First-principles data

formula, symmetry, method, result
Br8Fe2LiTl, C2/m, r2SCAN+U+rVV10 shifted to the HSE06 gap, refractive index at long wavelengths 1.99; electronic permittivity 3.97; refractive index at 589 nm 2.14; birefringence at long wavelengths 0.058; birefringence at 589 nm 0.062; Abbe number 6.1
Ra2ZnF6, I4/mmm, r2SCAN shifted to the HSE06 gap, refractive index at long wavelengths 1.59; electronic permittivity 2.52; refractive index at 589 nm 1.60; birefringence at long wavelengths 0.001; birefringence at 589 nm 0.001; Abbe number 90
CrInLa3S7, P1, r2SCAN shifted to the HSE06 gap, refractive index at long wavelengths 2.44; electronic permittivity 5.97; refractive index at 589 nm 2.60; birefringence at long wavelengths 0.057; birefringence at 589 nm 0.114; onset of direct absorption at 1 per μm 2.23 eV
As2Ce3N2, C2/m, r2SCAN shifted to the HSE06 gap, refractive index at long wavelengths 4.34; electronic permittivity 18.8; refractive index at 589 nm 3.62; birefringence at long wavelengths 0.624; birefringence at 589 nm 0.401; onset of direct absorption at 1 per μm 0.93 eV
Ag2GeS3, Imm2, r2SCAN shifted to the HSE06 gap, refractive index at long wavelengths 2.73; electronic permittivity 7.46; refractive index at 589 nm 2.77; birefringence at long wavelengths 0.083; birefringence at 589 nm 0.774; onset of direct absorption at 1 per μm 0.89 eV
CaK4S12U3, Im-3m, r2SCAN+rVV10 shifted to the HSE06 gap, refractive index at long wavelengths 2.94; electronic permittivity 8.63; refractive index at 589 nm 2.17; onset of direct absorption at 1 per μm 1.29 eV; calculated onset above band gap 0.03 eV; onset of direct absorption at 10 per μm 1.38 eV
C7H4ClFO, P21/c, r2SCAN+rVV10 shifted to the HSE06 gap, refractive index at long wavelengths 1.80; electronic permittivity 3.25; refractive index at 589 nm 1.86; birefringence at long wavelengths 0.468; birefringence at 589 nm 0.540; Abbe number 18
Na4RuH6, R-3c, r2SCAN shifted to the HSE06 gap, refractive index at long wavelengths 1.84; electronic permittivity 3.40; refractive index at 589 nm 1.90; birefringence at long wavelengths 0.013; birefringence at 589 nm 0.015; Abbe number 20
C10H18Cl3N2O5Tb, P-1, r2SCAN+rVV10 shifted to the HSE06 gap, refractive index at long wavelengths 1.74; electronic permittivity 3.04; refractive index at 589 nm 1.79; birefringence at long wavelengths 0.290; birefringence at 589 nm 0.355; Abbe number 19
AuScSrTe3, Pnma, r2SCAN+rVV10 shifted to the HSE06 gap, refractive index at long wavelengths 3.18; electronic permittivity 10.1; refractive index at 589 nm 4.01; birefringence at long wavelengths 0.104; birefringence at 589 nm 0.473; onset of direct absorption at 1 per μm 1.17 eV
AgBiRb2, Cmcm, r2SCAN shifted to the HSE06 gap + spin-orbit coupling, refractive index at long wavelengths 2.81; electronic permittivity 7.88; refractive index at 589 nm 3.79; birefringence at long wavelengths 0.537; birefringence at 589 nm 1.617; onset of direct absorption at 1 per μm 1.46 eV
C20H24Cd2Cl4N2O4, P-1, r2SCAN+rVV10 shifted to the HSE06 gap, refractive index at long wavelengths 1.80; electronic permittivity 3.23; refractive index at 589 nm 1.88; birefringence at long wavelengths 0.304; birefringence at 589 nm 0.392; Abbe number 9.1
C12H8Br2N4Ni, Pnnm, r2SCAN+rVV10 shifted to the HSE06 gap, refractive index at long wavelengths 1.82; electronic permittivity 3.33; refractive index at 589 nm 1.89; birefringence at long wavelengths 0.341; birefringence at 589 nm 0.385; Abbe number 16
CaF6Ir, Fm-3m, r2SCAN shifted to the HSE06 gap, refractive index at long wavelengths 1.48; electronic permittivity 2.18; refractive index at 589 nm 1.50; onset of direct absorption at 1 per μm 5.54 eV; calculated onset above band gap 3.55 eV; onset of direct absorption at 10 per μm 6.02 eV
KPbRhO4, Imma, r2SCAN shifted to the HSE06 gap, refractive index at long wavelengths 2.88; electronic permittivity 8.29; refractive index at 589 nm 3.61; birefringence at long wavelengths 0.442; birefringence at 589 nm 0.714; onset of direct absorption at 1 per μm 1.62 eV
As2BeK2Mg, Ibam, r2SCAN shifted to the HSE06 gap, refractive index at long wavelengths 2.61; electronic permittivity 6.79; refractive index at 589 nm 3.00; birefringence at long wavelengths 0.102; birefringence at 589 nm 0.227; onset of direct absorption at 1 per μm 2.10 eV
C12H19NO7, P2_1, r2SCAN+rVV10 shifted to the HSE06 gap, refractive index at long wavelengths 1.59; electronic permittivity 2.52; refractive index at 589 nm 1.60; birefringence at long wavelengths 0.076; birefringence at 589 nm 0.080; Abbe number 66
ordered Rb0.5K0.5AuF4, I-4, r2SCAN shifted to the HSE06 gap, refractive index at long wavelengths 1.60; electronic permittivity 2.56; refractive index at 589 nm 1.62; birefringence at long wavelengths 0.199; birefringence at 589 nm 0.215; Abbe number 44
BeGeN2, I-42d, r2SCAN shifted to the HSE06 gap, refractive index at long wavelengths 2.17; electronic permittivity 4.72; refractive index at 589 nm 2.21; birefringence at long wavelengths 0.012; birefringence at 589 nm 0.013; Abbe number 40
TlP4N7, Pmn21, r2SCAN shifted to the HSE06 gap, refractive index at long wavelengths 2.13; electronic permittivity 4.55; refractive index at 589 nm 2.18; birefringence at long wavelengths 0.045; birefringence at 589 nm 0.051; Abbe number 34
I6LuNaRb2, Fm-3m, r2SCAN+rVV10 shifted to the HSE06 gap, refractive index at long wavelengths 1.88; electronic permittivity 3.53; refractive index at 589 nm 1.94; Abbe number 21; onset of direct absorption at 1 per μm 4.59 eV; calculated onset above band gap 0.18 eV
La3N5Se2Ta2, I4/mmm, r2SCAN shifted to the HSE06 gap, refractive index at long wavelengths 3.17; electronic permittivity 10.0; refractive index at 589 nm 3.42; birefringence at long wavelengths 0.284; birefringence at 589 nm 0.146; onset of direct absorption at 1 per μm 0.91 eV
C8H20N2O4, P-1, r2SCAN+rVV10 shifted to the HSE06 gap, refractive index at long wavelengths 1.56; electronic permittivity 2.42; refractive index at 589 nm 1.57; birefringence at long wavelengths 0.126; birefringence at 589 nm 0.137; Abbe number 58
Cl6CsHgSc, P312, r2SCAN+rVV10 shifted to the HSE06 gap, refractive index at long wavelengths 1.73; electronic permittivity 3.01; refractive index at 589 nm 1.77; birefringence at long wavelengths 0.030; birefringence at 589 nm 0.039; Abbe number 25